Simulation summary

Calculations on YSe(100) deposited on HfW2(100) with r2SCAN+rVV10 yield an ideal work of separation of 2.36 J/m^2, a minimum atom–atom distance between film and substrate of 2.65 angstrom and a work function difference (YSe minus HfW2) of -1.59 eV.
With r2SCAN+rVV10, we obtain for Fm-3m Ag(110) on P21/m Bi2In4S9(101), fit 4 (remark: this method failed a lab check: work of separation) an ideal work of separation of 0.754 J/m^2.
Calculations on ZnTe(110) deposited on CdGeAs2(101) with r2SCAN+rVV10 yield an ideal work of separation of 0.472 J/m^2, a minimum atom–atom distance between film and substrate of 2.37 angstrom and an interface dipole Δ of 0.260 eV.
With r2SCAN+rVV10, we obtain for Ag(111) deposited on V2AlC(0001) an ideal work of separation of 3.57 J/m^2, a minimum atom–atom distance between film and substrate of 2.83 angstrom and a work function difference (Ag minus V2AlC) of -0.425 eV.